First-principles data

compound; symmetry; system; functional; MLIP migration energy for three-dimensional vacancy-mediated F diffusion [eV]
ZnCo₂F₆; P4₂/mnm; ion: F, by: vacancy, directions: 3; a learned potential (on structures that it relaxed and DFT didn't); 0.71